Computed values

LaRhSb2 (space group C2/m), neutral Sb interstitial, 32-atom cell, from the pure elements; HSE (remark: doubtful: it includes the strain energy of another functional's geometry); formation energy 1.14 eV
RbNaMg2P2 (space group P4mm), neutral Rb vacancy, 24-atom cell, from the pure elements; MACE-MPA-0 (machine-learned potential); formation energy 1.27 eV
SbSeCl (space group P21/m), neutral Se-on-Cl antisite, 24-atom cell, from the pure elements; r2SCAN+D3(BJ) (remark: doubtful: it relaxed to a cell whose proportions differ from the given one's by over 8%); formation energy 1.58 eV
GaAl₂N₂P (space group No. 1), neutral Al vacancy (V_Al) (site 2 of 4), 24-atom supercell, elemental reference states; OFR2 (remark: doubtful: it includes the strain energy of another functional's geometry); formation energy 3.46 eV
In₃Al₄As₅Sb₂ (space group No. 8), neutral Al-on-Sb antisite (Al_Sb) (next to 3 Al and 1 In), 42-atom supercell, elemental reference states; r²SCAN (remark: doubtful); formation energy 2.53 eV
Nb2Mo4IrAl (space group Pm), neutral Nb vacancy (site 1 of 2), 32-atom cell, from the pure elements; mBEEF (remark: doubtful: it includes the strain energy of another functional's geometry); formation energy 3.40 eV
BaPdZnAl (space group No. 160), neutral Zn-on-Al antisite (Zn_Al), 32-atom supercell, elemental reference states; MS1 (remark: doubtful: it includes the strain energy of another functional's geometry); formation energy 0.34 eV
Ca2Pd3Sn2 (space group R3m), neutral Ca vacancy (13-fold site), 28-atom cell, from the pure elements; MS-PBEl (remark: doubtful: it includes the strain energy of another functional's geometry); formation energy 0.86 eV
Zn₆S₅Se (space group No. 21), neutral S vacancy (V_S) (site 1 of 3), 24-atom supercell, elemental reference states; GGA-PBEsol; formation energy 3.78 eV
LaCoIrGe₂ (space group No. 119), neutral Ge self-interstitial (Geᵢ), 25-atom supercell, elemental reference states; DFT-LDA (remark: doubtful: it includes the strain energy of another functional's geometry); formation energy 2.06 eV
Ag₁₂InAl₃ (space group No. 123), neutral Ag vacancy (V_Ag) (site 1 of 5), 32-atom supercell, elemental reference states; r2SCAN+D4+SOC (remark: doubtful: it includes the strain energy of another functional's geometry); formation energy 0.65 eV
YbCuSb (space group No. 194), neutral Cu vacancy (V_Cu), 24-atom supercell, elemental reference states; GGA-PBEsol; formation energy -0.08 eV
CaNi₄Au₈ (space group No. 12), neutral Ca-on-Ni antisite (Ca_Ni), 26-atom supercell, elemental reference states; MACE-MPA-0 (machine-learned potential); formation energy -0.31 eV
YIrAsO (space group P4/nmm), neutral N interstitial, 32-atom cell, from the pure elements; DFT-LDA (remark: doubtful: it includes the strain energy of another functional's geometry); formation energy 0.27 eV
Ca₂MgPd₃Sb₄ (space group No. 115), neutral Sb self-interstitial (Sbᵢ), 30-atom supercell, elemental reference states; HSE (remark: doubtful: it includes the strain energy of another functional's geometry); formation energy 1.87 eV
Au4Cu (space group I4/mmm), neutral Au vacancy (next to 8 Au and 4 Cu), 25-atom cell, Au-rich; r2SCAN+SOC (remark: doubtful: it includes the strain energy of another functional's geometry); formation energy 0.91 eV
Ti₂Si₃C₅ (space group No. 44), neutral H in an interstitial position (Hᵢ), 50-atom supercell, elemental reference states; GGA-PBEsol; formation energy 0.31 eV
MoRh₇ (space group No. 225), neutral Mo vacancy (V_Mo), molybdenum-rich, 32 atoms/cell; GGA-PBEsol; formation energy 1.70 eV
AgIn4AlSe8 (space group P-42m), neutral O interstitial, 28-atom cell, from the pure elements; GGA-PBEsol; formation energy -1.23 eV
Mo2STe3 (space group P-6m2), neutral S interstitial, 48-atom cell, from the pure elements; SevenNet-l3i5 (machine-learned potential) (remark: doubtful: it includes the strain energy of another functional's geometry); formation energy 1.42 eV
Nb₂WAlC₂ (space group No. 186), neutral C vacancy (V_C) (next to 3 Nb and 3 W), 48-atom supercell, elemental reference states; optB88-vdW (remark: doubtful: it includes the strain energy of another functional's geometry); formation energy 0.52 eV
La₆SiP₂S₃ (space group No. 12), neutral La vacancy (V_La) (next to 2 P, 3 S and 1 Si), 36-atom supercell, elemental reference states; PET-MAD-S 1.6 (machine-learned potential); formation energy 4.00 eV
Zr₂Mo₂C₃ (space group No. 160), neutral Zr vacancy (V_Zr) (6-fold site), 28-atom supercell, elemental reference states; PET-MAD-S 1.6 (machine-learned potential); formation energy 4.91 eV
CaSnAs₂O₈ (space group No. 12), neutral Ca vacancy (V_Ca), 48-atom supercell, elemental reference states; GGA-PBEsol; formation energy 10.67 eV
Hf6Zr2N (space group Fm-3m), neutral Hf vacancy, 36-atom cell, from the pure elements; r²SCAN (remark: doubtful); formation energy 2.70 eV
Mg₃Cd₃Zn₂O₈ (space group No. 38), neutral Zn-on-Mg antisite (Zn_Mg) (site 2 of 3), 32-atom supercell, elemental reference states; PBEsol+D3(BJ) (remark: doubtful: it includes the strain energy of another functional's geometry); formation energy 2.79 eV
Mo₂S₃Te (space group No. 26), neutral Mo-on-Te antisite (Mo_Te), 24-atom supercell, elemental reference states; DFT-LDA (remark: doubtful: it includes the strain energy of another functional's geometry); formation energy 4.53 eV
TaCu₃ (space group No. 123), neutral Cu vacancy (V_Cu) (8-fold site), copper-rich, 32 atoms/cell; r²SCAN; formation energy 1.04 eV
NiCu₃ (space group No. 123), neutral Ni-on-Cu antisite (Ni_Cu) (next to 12 Cu), nickel-rich, 32 atoms/cell; r²SCAN; formation energy 0.21 eV
Ba4Sb3 (space group I-43d), neutral Ba vacancy, 28-atom cell, Ba-rich; optB88-vdW (remark: doubtful: it includes the strain energy of another functional's geometry); formation energy 3.66 eV
PdSn6Bi2 (space group P31m), neutral Bi interstitial, 27-atom cell, from the pure elements; HSE (remark: doubtful: it includes the strain energy of another functional's geometry); formation energy 1.07 eV
Sc2MoO6 (space group P42/mnm), neutral Sc vacancy, 36-atom cell, from the pure elements; SOGGA (remark: doubtful: it includes the strain energy of another functional's geometry); formation energy 12.93 eV